Simulation summary

monoclinic Hf9Y20N32 in Cm, #8 was studied in HSE06, where its computed minimum vertical gap between the valence and conduction bands equals 1.32 eV, its density ρ equals 7.36 g/cm³ and its signed distance to the hull of all other phases (positive above) equals 39 meV per atom.